Computed values

gaseous La(NHMe)3⁺, doublet, rearranged, cation of: tris(methylamido)lanthanum by ωB97X-D3(BJ) => Hirshfeld partial charge on lanthanum 1.04 e, Hirshfeld spin population on the La atom 0.02